compound	case	theory	remark	result
metathesis reaction MoOCl$_4$ + Ga(CH$_3$)$_3$ → MoO(CH$_3$)Cl$_3$ + Ga(CH$_3$)$_2$Cl in the gas phase	-	transition-state theory with Eckart tunneling on r2SCAN-D4//ωB97X-D3(BJ)	not checked against measurements; overstated, as the saddle lies below the reactants	base-10 logarithm of the limiting high-pressure rate constant k$_∞$ in cm³ molecule⁻¹ s⁻¹ at 100 °C -15.9; base-10 logarithm of the limiting high-pressure rate constant k$_∞$ in cm³ molecule⁻¹ s⁻¹ at 200 °C -15.8; base-10 logarithm of the limiting high-pressure rate constant k$_∞$ in cm³ molecule⁻¹ s⁻¹ at 300 °C -15.7; base-10 logarithm of the limiting high-pressure rate constant k$_∞$ in cm³ molecule⁻¹ s⁻¹ at 400 °C -15.6
metathesis reaction SiH$_3$Br + AlH$_3$ → SiH$_4$ + AlH$_2$Br in the gas phase	-	transition-state theory with Eckart tunneling on CCSD(T)//ωB97X-D3(BJ)	not checked against measurements; overstated, as the saddle lies below the reactants; its basis overbinds saddles with such heavy atoms, so the barrier is probably too low	base-10 logarithm of the limiting high-pressure rate constant k$_∞$ in cm³ molecule⁻¹ s⁻¹ at 100 °C -13.9; base-10 logarithm of the limiting high-pressure rate constant k$_∞$ in cm³ molecule⁻¹ s⁻¹ at 200 °C -13.6; base-10 logarithm of the limiting high-pressure rate constant k$_∞$ in cm³ molecule⁻¹ s⁻¹ at 300 °C -13.4; base-10 logarithm of the limiting high-pressure rate constant k$_∞$ in cm³ molecule⁻¹ s⁻¹ at 400 °C -13.2
the gas-phase abstraction Sn(CH3)4 + NH2 → Sn(CH2)(CH3)3 + NH3	-	transition-state theory with Eckart tunneling on ωB97M-V//ωB97X-D3(BJ)	-	base-10 logarithm of the limiting high-pressure rate constant k$_∞$ in cm³ molecule⁻¹ s⁻¹ at 100 °C -16.6; base-10 logarithm of the limiting high-pressure rate constant k$_∞$ in cm³ molecule⁻¹ s⁻¹ at 200 °C -15.9; base-10 logarithm of the limiting high-pressure rate constant k$_∞$ in cm³ molecule⁻¹ s⁻¹ at 300 °C -15.3; base-10 logarithm of the limiting high-pressure rate constant k$_∞$ in cm³ molecule⁻¹ s⁻¹ at 400 °C -14.9
reaction of SiHI$_2$OCH$_3$ with CH$_3$OH to form SiI$_2$(OCH$_3$)$_2$ and H$_2$ in the gas phase	-	transition-state theory with Eckart tunneling on ωB97M-V//ωB97X-D3(BJ)	this method missed its lab check on rates	base-10 logarithm of the limiting high-pressure rate constant k$_∞$ in cm³ molecule⁻¹ s⁻¹ at 100 °C -29.7; base-10 logarithm of the limiting high-pressure rate constant k$_∞$ in cm³ molecule⁻¹ s⁻¹ at 200 °C -26.7; base-10 logarithm of the limiting high-pressure rate constant k$_∞$ in cm³ molecule⁻¹ s⁻¹ at 300 °C -24.7; base-10 logarithm of the limiting high-pressure rate constant k$_∞$ in cm³ molecule⁻¹ s⁻¹ at 400 °C -23.2
Sn(N(CH$_3$)$_2$)4 + BH$_3$ → SnH(N(CH$_3$)$_2$)3 + BH$_2$N(CH$_3$)$_2$ (gas phase)	-	transition-state theory with Eckart tunneling on PW6B95-D3(BJ)//ωB97X-D3(BJ)	not checked against measurements; in ωB97M-V at 300 °C it's limited by collisions, so only an upper bound; overstated, as the saddle lies below the reactants	base-10 logarithm of the limiting high-pressure rate constant k$_∞$ in cm³ molecule⁻¹ s⁻¹ at 100 °C -9.2; base-10 logarithm of the limiting high-pressure rate constant k$_∞$ in cm³ molecule⁻¹ s⁻¹ at 200 °C -9.2; base-10 logarithm of the limiting high-pressure rate constant k$_∞$ in cm³ molecule⁻¹ s⁻¹ at 300 °C -9.1; base-10 logarithm of the limiting high-pressure rate constant k$_∞$ in cm³ molecule⁻¹ s⁻¹ at 400 °C -9.1
the gas-phase protolysis SiBr3F + HF → SiBr2F2 + HBr	-	transition-state theory with Eckart tunneling on r2SCAN-D4//ωB97X-D3(BJ)	the same calculation in ωB97M-V missed its lab check on rates	base-10 logarithm of the limiting high-pressure rate constant k$_∞$ in cm³ molecule⁻¹ s⁻¹ at 100 °C -26.9; base-10 logarithm of the limiting high-pressure rate constant k$_∞$ in cm³ molecule⁻¹ s⁻¹ at 200 °C -24.0; base-10 logarithm of the limiting high-pressure rate constant k$_∞$ in cm³ molecule⁻¹ s⁻¹ at 300 °C -22.1; base-10 logarithm of the limiting high-pressure rate constant k$_∞$ in cm³ molecule⁻¹ s⁻¹ at 400 °C -20.7
gas-phase silyl group transfer between WO$_2$Cl$_2$ and SiHCl$_3$ producing WO$_2$(SiCl$_3$)Cl and HCl	-	transition-state theory with Eckart tunneling on CCSD(T)//ωB97X-D3(BJ)	not checked against measurements; its basis overbinds saddles with such heavy atoms, so the barrier is probably too low	base-10 logarithm of the limiting high-pressure rate constant k$_∞$ in cm³ molecule⁻¹ s⁻¹ at 100 °C -40.1; base-10 logarithm of the limiting high-pressure rate constant k$_∞$ in cm³ molecule⁻¹ s⁻¹ at 200 °C -34.7; base-10 logarithm of the limiting high-pressure rate constant k$_∞$ in cm³ molecule⁻¹ s⁻¹ at 300 °C -31.2; base-10 logarithm of the limiting high-pressure rate constant k$_∞$ in cm³ molecule⁻¹ s⁻¹ at 400 °C -28.7
gas-phase ligand exchange NbH3Cp2 + Zn(C2H5)2 → NbH2(C2H5)Cp2 + ZnH(C2H5)	-	transition-state theory with Eckart tunneling on PW6B95-D3(BJ)//ωB97X-D3(BJ)	not checked against measurements	base-10 logarithm of the limiting high-pressure rate constant k$_∞$ in cm³ molecule⁻¹ s⁻¹ at 100 °C -32.1; base-10 logarithm of the limiting high-pressure rate constant k$_∞$ in cm³ molecule⁻¹ s⁻¹ at 200 °C -28.6; base-10 logarithm of the limiting high-pressure rate constant k$_∞$ in cm³ molecule⁻¹ s⁻¹ at 300 °C -26.2; base-10 logarithm of the limiting high-pressure rate constant k$_∞$ in cm³ molecule⁻¹ s⁻¹ at 400 °C -24.6
gas-phase insertion Ti(CH3)2Cp2 + SiF2 → Ti(SiF2CH3)(CH3)Cp2	-	transition-state theory with Eckart tunneling on PBE0-D3(BJ)//ωB97X-D3(BJ)	the same calculation in ωB97M-V missed its lab check on rates; may be far slower at low pressure	base-10 logarithm of the limiting high-pressure rate constant k$_∞$ in cm³ molecule⁻¹ s⁻¹ at 100 °C -14.8; base-10 logarithm of the limiting high-pressure rate constant k$_∞$ in cm³ molecule⁻¹ s⁻¹ at 200 °C -14.9; base-10 logarithm of the limiting high-pressure rate constant k$_∞$ in cm³ molecule⁻¹ s⁻¹ at 300 °C -15.0; base-10 logarithm of the limiting high-pressure rate constant k$_∞$ in cm³ molecule⁻¹ s⁻¹ at 400 °C -15.0
gas-phase silylation reaction Ta(N(CH$_3$)$_2$)5 + SiH$_2$Cl$_2$ → Ta(N(CH$_3$)$_2$)4(SiHCl$_2$) + HN(CH$_3$)$_2$	-	transition-state theory with Eckart tunneling on PW6B95-D3(BJ)//ωB97X-D3(BJ)	not checked against measurements	base-10 logarithm of the limiting high-pressure rate constant k$_∞$ in cm³ molecule⁻¹ s⁻¹ at 100 °C -26.1; base-10 logarithm of the limiting high-pressure rate constant k$_∞$ in cm³ molecule⁻¹ s⁻¹ at 200 °C -24.1; base-10 logarithm of the limiting high-pressure rate constant k$_∞$ in cm³ molecule⁻¹ s⁻¹ at 300 °C -22.7; base-10 logarithm of the limiting high-pressure rate constant k$_∞$ in cm³ molecule⁻¹ s⁻¹ at 400 °C -21.7
gas-phase ligand exchange Cu(dmap)2 + Zn(C2H5)2 → Cu(C2H5)(dmap) + Zn(C2H5)(dmap)	dmap: 1-dimethylamino-2-propoxide	transition-state theory with Eckart tunneling on PW6B95-D3(BJ)//ωB97X-D3(BJ)	not checked against measurements; overstated, as the saddle lies below the reactants	base-10 logarithm of the limiting high-pressure rate constant k$_∞$ in cm³ molecule⁻¹ s⁻¹ at 100 °C -15.1; base-10 logarithm of the limiting high-pressure rate constant k$_∞$ in cm³ molecule⁻¹ s⁻¹ at 200 °C -14.5; base-10 logarithm of the limiting high-pressure rate constant k$_∞$ in cm³ molecule⁻¹ s⁻¹ at 300 °C -14.8; base-10 logarithm of the limiting high-pressure rate constant k$_∞$ in cm³ molecule⁻¹ s⁻¹ at 400 °C -15.0
gas-phase protolysis Cu(dmap)2 + N2H4 → Cu(NH2NH)(dmap) + Hdmap	Hdmap: 1-dimethylamino-2-propanol, dmap: 1-dimethylamino-2-propoxide	transition-state theory with Eckart tunneling on PW6B95-D3(BJ)//ωB97X-D3(BJ)	the same calculation in ωB97M-V missed its lab check on rates	base-10 logarithm of the limiting high-pressure rate constant k$_∞$ in cm³ molecule⁻¹ s⁻¹ at 100 °C -20.4; base-10 logarithm of the limiting high-pressure rate constant k$_∞$ in cm³ molecule⁻¹ s⁻¹ at 200 °C -19.1; base-10 logarithm of the limiting high-pressure rate constant k$_∞$ in cm³ molecule⁻¹ s⁻¹ at 300 °C -18.3; base-10 logarithm of the limiting high-pressure rate constant k$_∞$ in cm³ molecule⁻¹ s⁻¹ at 400 °C -17.7
the gas-phase insertion MoOCl3 + SiF2 → MoO(SiClF2)Cl2	-	transition-state theory with Eckart tunneling on PW6B95-D3(BJ)//ωB97X-D3(BJ)	the same calculation in ωB97M-V missed its lab check on rates; in ωB97M-V at 300 °C it's limited by collisions, so only an upper bound; overstated, as the saddle lies below the reactants; may be far slower at low pressure	base-10 logarithm of the limiting high-pressure rate constant k$_∞$ in cm³ molecule⁻¹ s⁻¹ at 100 °C -9.5; base-10 logarithm of the limiting high-pressure rate constant k$_∞$ in cm³ molecule⁻¹ s⁻¹ at 200 °C -9.5; base-10 logarithm of the limiting high-pressure rate constant k$_∞$ in cm³ molecule⁻¹ s⁻¹ at 300 °C -9.4; base-10 logarithm of the limiting high-pressure rate constant k$_∞$ in cm³ molecule⁻¹ s⁻¹ at 400 °C -9.4
oxidative addition reaction IrCl(CO)$_3$ + CH$_3$CH$_2$I → Ir(C$_2$H$_5$)ClI(CO)$_3$ in the gas phase	-	transition-state theory with Eckart tunneling on PBE0-D3(BJ)//ωB97X-D3(BJ)	the same calculation in ωB97M-V missed its lab check on rates; may be far slower at low pressure; backside and radical paths weren't searched	base-10 logarithm of the limiting high-pressure rate constant k$_∞$ in cm³ molecule⁻¹ s⁻¹ at 100 °C -34.0; base-10 logarithm of the limiting high-pressure rate constant k$_∞$ in cm³ molecule⁻¹ s⁻¹ at 200 °C -30.0; base-10 logarithm of the limiting high-pressure rate constant k$_∞$ in cm³ molecule⁻¹ s⁻¹ at 300 °C -27.4; base-10 logarithm of the limiting high-pressure rate constant k$_∞$ in cm³ molecule⁻¹ s⁻¹ at 400 °C -25.5
gas-phase protolysis Pt(CH3)2CpI + HI → Pt(CH3)CpI2 + CH4	-	transition-state theory with Eckart tunneling on ωB97M-V//ωB97X-D3(BJ)	this method missed its lab check on rates	base-10 logarithm of the limiting high-pressure rate constant k$_∞$ in cm³ molecule⁻¹ s⁻¹ at 100 °C -29.7; base-10 logarithm of the limiting high-pressure rate constant k$_∞$ in cm³ molecule⁻¹ s⁻¹ at 200 °C -26.4; base-10 logarithm of the limiting high-pressure rate constant k$_∞$ in cm³ molecule⁻¹ s⁻¹ at 300 °C -24.1; base-10 logarithm of the limiting high-pressure rate constant k$_∞$ in cm³ molecule⁻¹ s⁻¹ at 400 °C -22.6
the gas-phase protolysis MoO(NH2)2Cl2 + NH3 → MoO(NH2)3Cl + HCl	-	transition-state theory with Eckart tunneling on r2SCAN-D4//ωB97X-D3(BJ)	the same calculation in ωB97M-V missed its lab check on rates; a lower saddle may exist	base-10 logarithm of the limiting high-pressure rate constant k$_∞$ in cm³ molecule⁻¹ s⁻¹ at 100 °C -19.7; base-10 logarithm of the limiting high-pressure rate constant k$_∞$ in cm³ molecule⁻¹ s⁻¹ at 200 °C -18.4; base-10 logarithm of the limiting high-pressure rate constant k$_∞$ in cm³ molecule⁻¹ s⁻¹ at 300 °C -17.6; base-10 logarithm of the limiting high-pressure rate constant k$_∞$ in cm³ molecule⁻¹ s⁻¹ at 400 °C -17.0
reaction of Ga(CH$_3$)$_3$ with CH$_3$SH to form Ga(CH$_3$S)(CH$_3$)$_2$ and CH$_4$ in the gas phase	-	transition-state theory with Eckart tunneling on PBE0-D3(BJ)//ωB97X-D3(BJ)	the same calculation in ωB97M-V missed its lab check on rates	base-10 logarithm of the limiting high-pressure rate constant k$_∞$ in cm³ molecule⁻¹ s⁻¹ at 100 °C -18.0; base-10 logarithm of the limiting high-pressure rate constant k$_∞$ in cm³ molecule⁻¹ s⁻¹ at 200 °C -17.2; base-10 logarithm of the limiting high-pressure rate constant k$_∞$ in cm³ molecule⁻¹ s⁻¹ at 300 °C -16.6; base-10 logarithm of the limiting high-pressure rate constant k$_∞$ in cm³ molecule⁻¹ s⁻¹ at 400 °C -16.2
the gas-phase oxidative addition CoCl2 + CH3CH2I → Co(C2H5)Cl2I	-	transition-state theory with Eckart tunneling on ωB97M-V//ωB97X-D3(BJ)	this method missed its lab check on rates; needs a change of spin, so may be far slower; may be far slower at low pressure; backside and radical paths weren't searched	lg(k/cm³ molecule⁻¹ s⁻¹) for reaction on the quartet spin surface at 100 °C and p → ∞ -27.5; lg(k/cm³ molecule⁻¹ s⁻¹) for reaction on the quartet spin surface at 200 °C and p → ∞ -24.6; lg(k/cm³ molecule⁻¹ s⁻¹) for reaction on the quartet spin surface at 300 °C and p → ∞ -22.6; lg(k/cm³ molecule⁻¹ s⁻¹) for reaction on the quartet spin surface at 400 °C and p → ∞ -21.2
abstraction Ta(CH$_3$)$_3$Cl$_2$(g) + H(g) → Ta(CH$_2$)(CH$_3$)$_2$Cl$_2$(g) + H$_2$(g)	-	transition-state theory with Eckart tunneling on CCSD(T)//ωB97X-D3(BJ)	not checked against measurements; its basis overbinds saddles with such heavy atoms, so the barrier is probably too low	base-10 logarithm of the limiting high-pressure rate constant k$_∞$ in cm³ molecule⁻¹ s⁻¹ at 100 °C -13.6; base-10 logarithm of the limiting high-pressure rate constant k$_∞$ in cm³ molecule⁻¹ s⁻¹ at 200 °C -12.9; base-10 logarithm of the limiting high-pressure rate constant k$_∞$ in cm³ molecule⁻¹ s⁻¹ at 300 °C -12.4; base-10 logarithm of the limiting high-pressure rate constant k$_∞$ in cm³ molecule⁻¹ s⁻¹ at 400 °C -11.9
reaction of WO$_2$ClF with HF to form WO$_2$F$_2$ and HCl in the gas phase	-	transition-state theory with Eckart tunneling on PW6B95-D3(BJ)//ωB97X-D3(BJ)	the same calculation in ωB97M-V missed its lab check on rates	base-10 logarithm of the limiting high-pressure rate constant k$_∞$ in cm³ molecule⁻¹ s⁻¹ at 100 °C -18.7; base-10 logarithm of the limiting high-pressure rate constant k$_∞$ in cm³ molecule⁻¹ s⁻¹ at 200 °C -17.6; base-10 logarithm of the limiting high-pressure rate constant k$_∞$ in cm³ molecule⁻¹ s⁻¹ at 300 °C -16.9; base-10 logarithm of the limiting high-pressure rate constant k$_∞$ in cm³ molecule⁻¹ s⁻¹ at 400 °C -16.4
gas-phase silyl group transfer between SiH$_2$I$_2$ and SiHCl$_3$ producing SiH$_2$ISiCl$_3$ and HI	-	transition-state theory with Eckart tunneling on ωB97M-V//ωB97X-D3(BJ)	not checked against measurements	base-10 logarithm of the limiting high-pressure rate constant k$_∞$ in cm³ molecule⁻¹ s⁻¹ at 100 °C -48.3; base-10 logarithm of the limiting high-pressure rate constant k$_∞$ in cm³ molecule⁻¹ s⁻¹ at 200 °C -41.2; base-10 logarithm of the limiting high-pressure rate constant k$_∞$ in cm³ molecule⁻¹ s⁻¹ at 300 °C -36.6; base-10 logarithm of the limiting high-pressure rate constant k$_∞$ in cm³ molecule⁻¹ s⁻¹ at 400 °C -33.3
metathesis reaction ReF$_6$ + Zn(C$_2$H$_5$)$_2$ → Re(C$_2$H$_5$)F$_5$ + Zn(C$_2$H$_5$)F in the gas phase	-	transition-state theory with Eckart tunneling on PW6B95-D3(BJ)//ωB97X-D3(BJ)	not checked against measurements; strong spin-orbit coupling is left out	base-10 logarithm of the limiting high-pressure rate constant k$_∞$ in cm³ molecule⁻¹ s⁻¹ at 100 °C -20.1; base-10 logarithm of the limiting high-pressure rate constant k$_∞$ in cm³ molecule⁻¹ s⁻¹ at 200 °C -19.1; base-10 logarithm of the limiting high-pressure rate constant k$_∞$ in cm³ molecule⁻¹ s⁻¹ at 300 °C -18.5; base-10 logarithm of the limiting high-pressure rate constant k$_∞$ in cm³ molecule⁻¹ s⁻¹ at 400 °C -18.0
reaction of Mo(OH)F$_5$ with H$_2$O to form Mo(OH)$_2$F$_4$ and HF in the gas phase	-	transition-state theory with Eckart tunneling on PW6B95-D3(BJ)//ωB97X-D3(BJ)	the same calculation in ωB97M-V missed its lab check on rates	base-10 logarithm of the limiting high-pressure rate constant k$_∞$ in cm³ molecule⁻¹ s⁻¹ at 100 °C -22.2; base-10 logarithm of the limiting high-pressure rate constant k$_∞$ in cm³ molecule⁻¹ s⁻¹ at 200 °C -20.6; base-10 logarithm of the limiting high-pressure rate constant k$_∞$ in cm³ molecule⁻¹ s⁻¹ at 300 °C -19.5; base-10 logarithm of the limiting high-pressure rate constant k$_∞$ in cm³ molecule⁻¹ s⁻¹ at 400 °C -18.8
gas-phase ligand exchange TiH(CH3)Cp2 + SiH4 → TiH2Cp2 + SiH3CH3	-	transition-state theory with Eckart tunneling on r2SCAN-D4//ωB97X-D3(BJ)	not checked against measurements	base-10 logarithm of the limiting high-pressure rate constant k$_∞$ in cm³ molecule⁻¹ s⁻¹ at 100 °C -22.9; base-10 logarithm of the limiting high-pressure rate constant k$_∞$ in cm³ molecule⁻¹ s⁻¹ at 200 °C -21.3; base-10 logarithm of the limiting high-pressure rate constant k$_∞$ in cm³ molecule⁻¹ s⁻¹ at 300 °C -20.2; base-10 logarithm of the limiting high-pressure rate constant k$_∞$ in cm³ molecule⁻¹ s⁻¹ at 400 °C -19.4
gas-phase silylation Co(EtCp)2 + SiH4 → Co(EtCp)(SiH3) + EtCpH	EtCpH: 1-ethylcyclopentadiene	transition-state theory with Eckart tunneling on PBE0-D3(BJ)//ωB97X-D3(BJ)	not checked against measurements; part of the path wasn't followed, so the barrier may be higher; needs a change of spin, so may be far slower	base-10 logarithm of the bimolecular rate constant (cm³ molecule⁻¹ s⁻¹) on the doublet potential energy surface at 100 °C in the high-pressure limit -29.7; base-10 logarithm of the bimolecular rate constant (cm³ molecule⁻¹ s⁻¹) on the doublet potential energy surface at 200 °C in the high-pressure limit -26.3; base-10 logarithm of the bimolecular rate constant (cm³ molecule⁻¹ s⁻¹) on the doublet potential energy surface at 300 °C in the high-pressure limit -24.0; base-10 logarithm of the bimolecular rate constant (cm³ molecule⁻¹ s⁻¹) on the doublet potential energy surface at 400 °C in the high-pressure limit -22.4
gas-phase abstraction Nb((CH3)3CN)(N(CH3)2)3 + CH3 → Nb(CH3C(CH2)(CH3)N)(N(CH3)2)3 + CH4	-	transition-state theory with Eckart tunneling on PBE0-D3(BJ)//ωB97X-D3(BJ)	not checked against measurements	base-10 logarithm of the limiting high-pressure rate constant k$_∞$ in cm³ molecule⁻¹ s⁻¹ at 100 °C -17.4; base-10 logarithm of the limiting high-pressure rate constant k$_∞$ in cm³ molecule⁻¹ s⁻¹ at 200 °C -16.6; base-10 logarithm of the limiting high-pressure rate constant k$_∞$ in cm³ molecule⁻¹ s⁻¹ at 300 °C -16.0; base-10 logarithm of the limiting high-pressure rate constant k$_∞$ in cm³ molecule⁻¹ s⁻¹ at 400 °C -15.5
reaction of Ti(CH$_3$)Cl$_3$ with HI to form Ti(CH$_3$)Cl$_2$I and HCl in the gas phase	-	transition-state theory with Eckart tunneling on PBE0-D3(BJ)//ωB97X-D3(BJ)	the same calculation in ωB97M-V missed its lab check on rates	base-10 logarithm of the limiting high-pressure rate constant k$_∞$ in cm³ molecule⁻¹ s⁻¹ at 100 °C -19.5; base-10 logarithm of the limiting high-pressure rate constant k$_∞$ in cm³ molecule⁻¹ s⁻¹ at 200 °C -18.1; base-10 logarithm of the limiting high-pressure rate constant k$_∞$ in cm³ molecule⁻¹ s⁻¹ at 300 °C -17.1; base-10 logarithm of the limiting high-pressure rate constant k$_∞$ in cm³ molecule⁻¹ s⁻¹ at 400 °C -16.4
reaction of SiH$_3$Br with H$_2$ to form SiH$_4$ and HBr in the gas phase	-	transition-state theory with Eckart tunneling on r2SCAN-D4//ωB97X-D3(BJ)	the same calculation in ωB97M-V missed its lab check on rates	base-10 logarithm of the limiting high-pressure rate constant k$_∞$ in cm³ molecule⁻¹ s⁻¹ at 100 °C -40.6; base-10 logarithm of the limiting high-pressure rate constant k$_∞$ in cm³ molecule⁻¹ s⁻¹ at 200 °C -34.4; base-10 logarithm of the limiting high-pressure rate constant k$_∞$ in cm³ molecule⁻¹ s⁻¹ at 300 °C -30.4; base-10 logarithm of the limiting high-pressure rate constant k$_∞$ in cm³ molecule⁻¹ s⁻¹ at 400 °C -27.5
the gas-phase oxidative addition IrCp + NH3 → IrH(NH2)Cp	-	transition-state theory with Eckart tunneling on PW6B95-D3(BJ)//ωB97X-D3(BJ)	the same calculation in ωB97M-V missed its lab check on rates; in ωB97M-V at 300 °C it's limited by collisions, so only an upper bound; needs a change of spin, so may be far slower; overstated, as the saddle lies below the reactants; may be far slower at low pressure; strong spin-orbit coupling is left out	log₁₀ k$_∞$ at 100 °C (triplet PES, k$_∞$ in cm³ molec⁻¹ s⁻¹) -9.3; log₁₀ k$_∞$ at 200 °C (triplet PES, k$_∞$ in cm³ molec⁻¹ s⁻¹) -9.2; log₁₀ k$_∞$ at 300 °C (triplet PES, k$_∞$ in cm³ molec⁻¹ s⁻¹) -9.2; log₁₀ k$_∞$ at 400 °C (triplet PES, k$_∞$ in cm³ molec⁻¹ s⁻¹) -9.2
metathesis reaction GeH$_2$(CH$_3$)$_2$ + Al(CH$_3$)$_3$ → GeH(CH$_3$)$_3$ + AlH(CH$_3$)$_2$ in the gas phase	-	transition-state theory with Eckart tunneling on PBE0-D3(BJ)//ωB97X-D3(BJ)	not checked against measurements	base-10 logarithm of the limiting high-pressure rate constant k$_∞$ in cm³ molecule⁻¹ s⁻¹ at 100 °C -27.2; base-10 logarithm of the limiting high-pressure rate constant k$_∞$ in cm³ molecule⁻¹ s⁻¹ at 200 °C -24.6; base-10 logarithm of the limiting high-pressure rate constant k$_∞$ in cm³ molecule⁻¹ s⁻¹ at 300 °C -22.9; base-10 logarithm of the limiting high-pressure rate constant k$_∞$ in cm³ molecule⁻¹ s⁻¹ at 400 °C -21.7
the gas-phase protolysis Cu(P(CH3)3)Cp + N2H4 → Cu(P(CH3)3)(NH2NH) + CpH	-	transition-state theory with Eckart tunneling on ωB97M-V//ωB97X-D3(BJ)	this method missed its lab check on rates	base-10 logarithm of the limiting high-pressure rate constant k$_∞$ in cm³ molecule⁻¹ s⁻¹ at 100 °C -28.7; base-10 logarithm of the limiting high-pressure rate constant k$_∞$ in cm³ molecule⁻¹ s⁻¹ at 200 °C -25.8; base-10 logarithm of the limiting high-pressure rate constant k$_∞$ in cm³ molecule⁻¹ s⁻¹ at 300 °C -23.8; base-10 logarithm of the limiting high-pressure rate constant k$_∞$ in cm³ molecule⁻¹ s⁻¹ at 400 °C -22.4
reaction of BF$_2$CH$_3$ with HF to form BF$_3$ and CH$_4$ in the gas phase	-	transition-state theory with Eckart tunneling on ωB97M-V//ωB97X-D3(BJ)	this method missed its lab check on rates	base-10 logarithm of the limiting high-pressure rate constant k$_∞$ in cm³ molecule⁻¹ s⁻¹ at 100 °C -28.3; base-10 logarithm of the limiting high-pressure rate constant k$_∞$ in cm³ molecule⁻¹ s⁻¹ at 200 °C -25.3; base-10 logarithm of the limiting high-pressure rate constant k$_∞$ in cm³ molecule⁻¹ s⁻¹ at 300 °C -23.3; base-10 logarithm of the limiting high-pressure rate constant k$_∞$ in cm³ molecule⁻¹ s⁻¹ at 400 °C -21.9